Simulation summary

When a sheet of Sn3PbSe4 is calculated with MACE-MPA-0 (machine-learned potential), the energy of mixing from SnSe and PbSe as such sheets is -0.757 meV/atom. We ran hybrid DFT (HSE06) on a sheet of SnPbSe2 (remark: doubtful: it includes the strain energy of another functional's geometry) and found that its energy of mixing from SnSe and PbSe as such sheets is 1.610 meV/atom.